Computed values

compound, symmetry, method, remark, result
orthorhombic Sm3NS3, #62, r2SCAN, -, static dielectric constant κ 18.6
Ho2CF2, P-3m1, r2SCAN, without LO-TO splitting, highest phonon wavenumber at q = 0 (without LO–TO splitting) 562 cm⁻¹